{"compound": "amorphous ternary oxide containing gallium and zinc in a mole ratio of 1 to 5", "system": "O atom (bonded to 1 Ga and 3 Zn; 3.08 Å from the defect) at an O vacancy holding one H (charge +1; as H on metal; the missing O was bonded to 4 Zn; nearest metals Zn at 1.9 Å, Zn at 2.0 Å, Zn at 2.0 Å, Zn at 2.4 Å and Zn at 3.1 Å)", "method": "HSE06 on r²SCAN geometries", "remark": "such values missed their lab check; a learned potential made the glass", "quadrupole coupling C_Q of ¹⁷O [MHz]": 5.58}
{"compound": "Ti2N", "space_group": "P42/mnm", "system": "S trapped at a vacancy of N, S next to 6 Ti, including the vacancy's formation, S taken from H2S with release of H2, removed N referred to the pure element", "method": "RPBE on rescaled r²SCAN geometries", "remark": "not checked against measurements", "solution energy (without zero-point energy) [eV]": 2.34, "solution energy (with zero-point energy from r2SCAN) [eV]": 2.29}
{"compound": "Y,Ta-codoped polar orthorhombic HfO2 (Pca2₁) with 6.25% Y and 6.25% Ta on the cation sites", "system": "(001) film at -2% biaxial strain, one quasi-random Hf28Y2Ta2O64 cell, uniform polarization reversal through the tetragonal structure", "method": "DFT (LDA)", "remark": "not checked against measurements", "switching barrier [meV per formula unit]": 63.7, "energy of the reversed state relative to the start, with the dopants left in place [meV per formula unit]": -3.8, "spontaneous polarization (half the charge switched along c) [μC/cm²]": 61.4}
{"compound": "P vacancy with added F near the interface of Al2O3 on In-terminated InP(001)", "system": "2.0 Å into the InP from interface 1, the upper cation-terminated (001) face of InP against Al2O3", "method": "DFT (r2SCAN)", "remark": "one site in one model; includes a wider rearrangement of the stack; its depth differs with its charge; the same calculation in HSE06 missed its lab check", "transition level above valence band of InP (+2/0) [eV]": 0.10}
{"compound": "gaseous Mg(CF3)2", "system": "name: bis(trifluoromethyl)magnesium", "method": "G0W0@ωB97X-D3(BJ)//ωB97X-D3(BJ)", "binding energy of occupied level 1 (counted from the highest, with levels of like energy grouped) [eV]": 11.0}
{"compound": "ZrO2(-111) (monoclinic, hydroxylated, bridging OH at 4.5 nm⁻²)", "system": "Cl atom (bonded to Ta; accepting 2 H bonds from O; one of 3 alike) of intact adsorbed TaCl5, coverage 0.75 per nm²", "method": "PBEsol ΔSCF on r²SCAN+rVV10 geometries", "remark": "not checked against measurements; a bond of the surface opens", "core-level Cl 2p3/2 binding-energy shift (relative to Cl bonded to Ta in gaseous TaCl5, a mean over 5 such atoms) [eV]": -2.27}
{"compound": "niobium nitride (NbN)", "space_group": "P-6m2", "system": "Y diffusion by exchange with a vacancy, on Nb's site, paired with a vacancy of Nb", "method": "optB86b-vdW on r²SCAN geometries", "remark": "not checked against measurements; activation energies built on it missed their lab check", "migration barrier (within the (001) plane) [eV]": 3.08, "upper bound on the migration barrier (in all three dimensions) [eV]": 3.32, "top of the highest hop in which the guest moves (above the lowest guest-vacancy pair) [eV]": 1.62}
{"compound": "Mg,Ta-codoped polar orthorhombic ZrO2 (Pca2₁) with 6.25% Mg and 12.5% Ta on the cation sites", "system": "stress-free, one quasi-random Zr26Ta4Mg2O64 cell, uniform polarization reversal through the tetragonal structure", "method": "r²SCAN+rVV10", "mean travel of the anions relative to the cations [Å]": 0.549, "effective charge of an anion over its travel [e]": -1.97}